DFT results

Crystal & Space group & System & experiment & Theory & Remark & net magnetization [μB per atom] \\
\hline
MnSnTa$_{2}$O$_{8}$ (manganese tin tantalum oxide) & C2/m & FM ordering & - & HSE06 & - & 0.4 \\
layered LiNiO2 & R-3m & +3.6% biaxial strain in the (0001) plane & - & SCAN & - & 0.2 \\
Pb$_{2}$CuWO$_{6}$ (lead copper tungsten oxide) & I4/m & under uniaxial strain of +3% in the [001] direction, other dimensions fixed & - & PBEsol & - & 0.1 \\
MnS$_{2}$ (manganese disulfide) & Fd-3m & - & - & LDA & - & 0.9 \\
Fe-Co-Cu-Pb compound FeCoCuPb & F-43m & - & - & WC & - & 1.0 \\
Sr2CrVO6 & Fm-3m & - & - & PBE+U & - & 0.0 \\
CoNiB (cobalt nickel boride) & Fmmm & under 4 GPa pressure & - & LDA & - & 0.2 \\
rutile VO2 & P42/mnm & spins alternating (101) planes & - & PBE & - & 0.0 \\
Ti3CrN4 & C2/m & - & - & PBEsol & - & 0.1 \\
Ir-Co compound IrCo & R-3m & (0001)-plane biaxial strain: -0.8% & - & WC & - & 0.0 \\
Hf$_{2}$ZrVO$_{8}$ (hafnium zirconium vanadium oxide) & Cmmm & (001)-plane biaxial strain: -3.6%, cell clamped out of plane & - & PBEsol & - & 0.1 \\
CdNi$_{3}$Mn$_{4}$O$_{12}$ (cadmium nickel manganese oxide) & Im-3 & - & - & PBE+U & - & 0.3 \\
InVSi2S2 & P4mm & - & - & PBEsol & - & 0.1 \\
Ta$_{2}$VRu$_{3}$Si$_{3}$ (tantalum vanadium ruthenium silicide) & Amm2 & - & - & SCAN & - & 0.2 \\
K$_{2}$AgCrF$_{6}$ (potassium silver chromium fluoride) & Fm-3m & - & - & PBE & - & 0.3 \\
Cr$_{2}$ZrTiN$_{4}$ (chromium zirconium titanium nitride) & Pmm2 & - & - & PBE & - & 0.5 \\
Mn-Co-Ni compound MnCo$_{2}$Ni & P4mm & - & - & PBE & doubtful & 1.2 \\
Ru-Co compound RuCo$_{3}$ & Pm-3m & - & - & r2SCAN & - & 1.7 \\
LiRh3Fe2O8 & R3m & - & - & PBE+U & - & 0.0 \\
TaTiN$_{2}$ (tantalum titanium nitride) & Pmm2 & - & - & LDA & - & 0.0 \\
Co-Fe compound CoFe & Pm-3m & - & saturation moment per atom = 2.5 μB (0 K) & RPBE & doubtful: the cells may differ in a second way, such as a distortion that only some of them made, so their differences needn't come from the stated change & 2.3 \\
FePtAs & P-62m & -3.6% biaxial strain in the (0001) plane, other dimensions held & - & PBE & - & 0.8 \\
Ba$_{2}$Mg$_{2}$CoF$_{10}$ (barium magnesium cobalt fluoride) & C2/m & - & - & PBE+U & - & 0.0 \\
Co5Cu3 & P-6m2 & - & - & AM05 & - & 1.0 \\